First-principles data

According to LAK on r²SCAN geometries, an O atom (neighbours Ga at 1.98 Å (which has 5 O), Zn at 1.99 Å (4 O), Zn at 2.03 Å (5 O), Zn at 2.04 Å (5 O); 2.45 Å from the defect) at interstitial H (charge 0; as H on metal; nearest metals Zn at 1.7 Å, Zn at 1.8 Å, Zn at 3.0 Å, Zn at 3.1 Å and Zn at 3.3 Å) in amorphous gallium-zinc oxide (1:5 Ga:Zn) (remark: a learned potential made the glass; this form is never the stable one in HSE06) has a s-orbital spin population in the atom's PAW sphere of 0.004 electrons and a spin-up minus spin-down p occupancy of the atom's PAW sphere of 0.099 electrons.

According to r²SCAN, an O atom (neighbours Zn at 1.97 Å (which has 3 O), Zn at 2.04 Å (4 O), In at 2.20 Å (6 O), In at 2.25 Å (6 O); 3.54 Å from the defect) at an O vacancy holding one H (charge 0; as H on metal; the missing O was bonded to 1 In, 1 Ga and 1 Zn; nearest metals In at 1.8 Å, Zn at 2.0 Å, Ga at 2.3 Å, In at 3.7 Å and Zn at 4.1 Å) in amorphous InGaZnO4 of low density (4.75 g/cm³) (remark: a learned potential made the glass; this form is never the stable one in HSE06) has a s-orbital spin population in the atom's PAW sphere of 0.002 electrons and a spin-up minus spin-down p occupancy of the atom's PAW sphere of 0.022 electrons.

At the r²SCAN level, a Ga atom (neighbours O at 1.86, 1.88 and 1.88 Å; nearest metal Ga at 3.08 Å; 1.76 Å from the defect) with the most spin in its sphere at an O vacancy (charge +1; the missing O was bonded to 4 Ga; nearest metals Ga at 1.8 Å, Ga at 2.2 Å, Ga at 2.2 Å, Ga at 2.3 Å and Ga at 3.4 Å) in amorphous form of Ga2O3 (remark: a learned potential made the glass; this form is never the stable one in HSE06) shows a s-orbital spin population in the atom's PAW sphere of 0.152 electrons, a spin-up minus spin-down p occupancy of the atom's PAW sphere of 0.129 electrons and a l = 2 spin population in the atom's PAW augmentation sphere of 0.003 electrons.

According to HSE06 on r²SCAN geometries, an In atom (neighbours O at 2.07, 2.12, 2.15, 2.16 and 2.26 Å; nearest metal Zn at 3.14 Å; 6.0 Å from the defect) at an O vacancy holding one H (charge 0; as H on metal; the missing O was bonded to 1 In, 2 Ga and 1 Zn; nearest metals Ga at 1.8 Å, Zn at 2.1 Å, In at 2.3 Å, Ga at 2.5 Å and Ga at 3.5 Å) in amorphous mixed oxide of indium, gallium and zinc in the atomic proportions 1:4:1 (remark: a learned potential made the glass; it may ionize in a larger cell; this form is never the stable one in HSE06) has a s-orbital spin population in the atom's PAW sphere of 0.003 electrons, a spin-up minus spin-down p occupancy of the atom's PAW sphere of 0.000 electrons and a l = 2 spin population in the atom's PAW augmentation sphere of 0.000 electrons.

At the r²SCAN level, a Zn atom (neighbours O at 1.90, 1.97, 2.03 and 2.08 Å; nearest metal Zn at 2.99 Å; 3.94 Å from the defect) at interstitial H (charge 0; as H on metal; nearest metals Zn at 1.7 Å, Zn at 1.8 Å, Zn at 1.9 Å, Zn at 2.8 Å and Zn at 3.5 Å) in amorphous gallium-zinc oxide (1:2 Ga:Zn) (remark: a learned potential made the glass; the structure isn't a minimum in HSE06; this form is never the stable one in HSE06) shows a s-orbital spin population in the atom's PAW sphere of -0.002 electrons, a spin-up minus spin-down p occupancy of the atom's PAW sphere of 0.003 electrons and a l = 2 spin population in the atom's PAW augmentation sphere of 0.009 electrons.

According to r²SCAN, a Zn atom (neighbours O at 1.88, 1.90, 2.06 and 2.09 Å; H at 2.04 Å; nearest metal Zn at 2.76 Å; 2.04 Å from the defect) at interstitial H (charge 0; as H on metal; nearest metals Zn at 1.7 Å, Zn at 2.0 Å, In at 2.9 Å, In at 3.0 Å and In at 3.2 Å) in amorphous mixed oxide of indium, gallium and zinc in the atomic proportions 3:1:1 (remark: a learned potential made the glass; the structure isn't a minimum in HSE06; this form is never the stable one in HSE06) has a s-orbital spin population in the atom's PAW sphere of -0.006 electrons, a spin-up minus spin-down p occupancy of the atom's PAW sphere of -0.003 electrons and a l = 2 spin population in the atom's PAW augmentation sphere of 0.018 electrons.

At the r²SCAN level, a Zn atom (neighbours O at 1.93, 1.93, 2.03 and 2.10 Å; nearest metal Ga at 2.74 Å; 2.23 Å from the defect) at an O vacancy (charge +1; the missing O was bonded to 2 In, 1 Ga and 1 Zn; nearest metals In at 1.9 Å, Zn at 2.2 Å, In at 2.4 Å, Ga at 2.6 Å and Ga at 3.7 Å) in amorphous In-Ga-Zn oxide (In:Ga:Zn = 2:3:1) (remark: a learned potential made the glass; it may ionize in a larger cell; this form is never the stable one in HSE06) shows a s-orbital spin population in the atom's PAW sphere of 0.005 electrons, a spin-up minus spin-down p occupancy of the atom's PAW sphere of 0.004 electrons and a l = 2 spin population in the atom's PAW augmentation sphere of 0.008 electrons.

At the LAK on r²SCAN geometries level, an O atom (neighbours Ga at 1.92 Å (which has 4 O), Zn at 2.16 Å (5 O), In at 2.24 Å (6 O), In at 2.28 Å (6 O); 2.48 Å from the defect) at interstitial H (charge 0; as H on metal; nearest metals Zn at 1.7 Å, In at 2.7 Å, In at 2.9 Å, Zn at 2.9 Å and In at 3.5 Å) in amorphous In-Ga-Zn oxide (In:Ga:Zn = 5:1:3) (remark: a learned potential made the glass; the structure isn't a minimum in HSE06; this form is never the stable one in HSE06) shows a s-orbital spin population in the atom's PAW sphere of 0.005 electrons and a spin-up minus spin-down p occupancy of the atom's PAW sphere of 0.077 electrons.

At the r²SCAN level, an H atom (neighbours Ga at 2.06 Å (which has 4 O); nearest O at 2.21 and 2.46 Å; H at 2.20 Å) with the most spin in its sphere at an O vacancy holding two H (charge +1; as two H on metals; the missing O was bonded to 1 In and 3 Ga; nearest metals Ga at 2.1 Å, Ga at 2.3 Å, In at 2.3 Å, Ga at 2.9 Å and In at 3.6 Å) in amorphous indium-gallium oxide (1:5 In:Ga) (remark: a learned potential made the glass; the structure isn't a minimum in HSE06; this form is never the stable one in HSE06) shows a s-orbital spin population in the atom's PAW sphere of 0.313 electrons.

At the HSE06 on r²SCAN geometries level, a Zn atom (neighbours O at 1.94, 1.97, 2.01 and 2.05 Å; nearest metal In at 2.96 Å; 4.77 Å from the defect) at an O vacancy (charge +1; the missing O was bonded to 1 In, 1 Ga and 1 Zn; nearest metals Ga at 2.0 Å, Zn at 2.0 Å, In at 2.9 Å, Ga at 3.1 Å and Ga at 3.2 Å) in amorphous mixed oxide of indium, gallium and zinc in the atomic proportions 1:2:1 (remark: a learned potential made the glass; this form is never the stable one in HSE06) shows a s-orbital spin population in the atom's PAW sphere of 0.003 electrons, a spin-up minus spin-down p occupancy of the atom's PAW sphere of 0.002 electrons and a l = 2 spin population in the atom's PAW augmentation sphere of 0.001 electrons.

At the r²SCAN level, a Zn atom (neighbours O at 1.90, 1.95 and 2.04 Å; H at 1.79 Å; nearest metal Zn at 2.80 Å; 1.79 Å from the defect) at interstitial H (charge 0; as H on metal; nearest metals Zn at 1.7 Å, Zn at 1.8 Å, Zn at 2.1 Å, Ga at 3.3 Å and Ga at 3.5 Å) in amorphous gallium-zinc oxide (2:1 Ga:Zn) (remark: a learned potential made the glass; this form is never the stable one in HSE06) shows a s-orbital spin population in the atom's PAW sphere of -0.005 electrons, a spin-up minus spin-down p occupancy of the atom's PAW sphere of 0.005 electrons and a l = 2 spin population in the atom's PAW augmentation sphere of 0.030 electrons.

At the HSE06 on r²SCAN geometries level, an In atom (neighbours O at 2.19, 2.24, 2.24, 2.33 and 2.64 Å; H at 2.37 Å; nearest metal Ga at 2.86 Å; 2.2 Å from the defect) with the most spin in its sphere at an O vacancy holding one H (charge 0; as H on metal; the missing O was bonded to 2 In, 1 Ga and 1 Zn; nearest metals Zn at 1.9 Å, Ga at 2.0 Å, In at 2.1 Å, In at 2.2 Å and Ga at 3.7 Å) in amorphous In-Ga-Zn oxide (In:Ga:Zn = 3:1:2) (remark: a learned potential made the glass; it may ionize in a larger cell; this form is never the stable one in HSE06) shows a s-orbital spin population in the atom's PAW sphere of 0.237 electrons, a spin-up minus spin-down p occupancy of the atom's PAW sphere of 0.068 electrons and a l = 2 spin population in the atom's PAW augmentation sphere of 0.004 electrons.

According to LAK on r²SCAN geometries, an O atom (neighbours Zn at 1.89 Å (which has 4 O), In at 2.04 Å (5 O), In at 2.17 Å (5 O); 2.78 Å from the defect) at an O vacancy (charge +1; the missing O was bonded to 3 In and 2 Zn; nearest metals Zn at 1.8 Å, In at 2.2 Å, In at 2.4 Å, Zn at 2.5 Å and In at 2.7 Å) in amorphous indium-zinc oxide (1:2 In:Zn) (remark: a learned potential made the glass; it may ionize in a larger cell; this form is never the stable one in HSE06) has a s-orbital spin population in the atom's PAW sphere of 0.003 electrons and a spin-up minus spin-down p occupancy of the atom's PAW sphere of 0.036 electrons.

According to HSE06 on r²SCAN geometries, an O atom (neighbours Ga at 1.84 Å (which has 3 O), Ga at 1.93 Å (5 O), Ga at 1.97 Å (4 O); 1.97 Å from the defect) at an O vacancy holding one H (charge 0; as H on metal; the missing O was bonded to 3 Ga; nearest metals Ga at 1.8 Å, Ga at 1.9 Å, Ga at 2.3 Å, Zn at 3.1 Å and Zn at 3.2 Å) in amorphous gallium-zinc oxide (1:1 Ga:Zn) (remark: a learned potential made the glass; this form is never the stable one in HSE06) has a s-orbital spin population in the atom's PAW sphere of 0.011 electrons and a spin-up minus spin-down p occupancy of the atom's PAW sphere of 0.128 electrons.

According to LAK on r²SCAN geometries, an In atom (neighbours O at 2.14, 2.19, 2.19, 2.19, 2.21 and 2.22 Å; nearest metal Zn at 3.28 Å; 3.43 Å from the defect) at interstitial H (charge 0; as H on metal; nearest metals Zn at 1.8 Å, In at 2.0 Å, Zn at 3.1 Å, In at 3.1 Å and Zn at 3.1 Å) in amorphous In-Ga-Zn oxide (In:Ga:Zn = 4:2:3) (remark: a learned potential made the glass; the structure isn't a minimum in HSE06; this form is never the stable one in HSE06) has a s-orbital spin population in the atom's PAW sphere of -0.002 electrons, a spin-up minus spin-down p occupancy of the atom's PAW sphere of -0.002 electrons and a l = 2 spin population in the atom's PAW augmentation sphere of 0.000 electrons.

According to HSE06 on r²SCAN geometries, an In atom (neighbours O at 2.06, 2.10, 2.18, 2.23, 2.32 and 2.33 Å; nearest metal Ga at 2.98 Å; 5.95 Å from the defect) at an O vacancy (charge +1; the missing O was bonded to 4 Ga; nearest metals Ga at 1.9 Å, Ga at 2.3 Å, Ga at 2.3 Å, Ga at 2.4 Å and Ga at 3.2 Å) in amorphous indium-gallium oxide (1:2 In:Ga) (remark: a learned potential made the glass; this form is never the stable one in HSE06) has a s-orbital spin population in the atom's PAW sphere of 0.001 electrons, a spin-up minus spin-down p occupancy of the atom's PAW sphere of 0.001 electrons and a l = 2 spin population in the atom's PAW augmentation sphere of 0.001 electrons.

At the LAK on r²SCAN geometries level, a Zn atom (neighbours O at 1.88, 1.91 and 2.20 Å; nearest metal Ga at 2.74 Å; 4.56 Å from the defect) at an O vacancy holding one H (charge 0; as H on metal; the missing O was bonded to 3 Ga; nearest metals Ga at 1.9 Å, Ga at 1.9 Å, Ga at 2.5 Å, Ga at 3.3 Å and Ga at 3.3 Å) in amorphous In-Ga-Zn oxide (In:Ga:Zn = 1:3:2) (remark: a learned potential made the glass; this form is never the stable one in HSE06) shows a s-orbital spin population in the atom's PAW sphere of 0.038 electrons, a spin-up minus spin-down p occupancy of the atom's PAW sphere of 0.045 electrons and a l = 2 spin population in the atom's PAW augmentation sphere of 0.016 electrons.